First-principles data

r2SCAN run on trigonal Ti4MoCo (space group P-3m1, No. 164) finished: volume = 15 Å³/atom
HSE06, with r2SCAN's spin-orbit correction run on CsLuCdTe3 (space group Cmcm) finished: theoretical band gap in the cell = 2.00 eV
r2SCAN run on CaH4As2O8 (space group P-1) finished: formation energy = -1.6 eV/atom
r2SCAN run on NbMn2 Laves phase, (11-22) surface plane finished: surface energy = 2.3 J/m2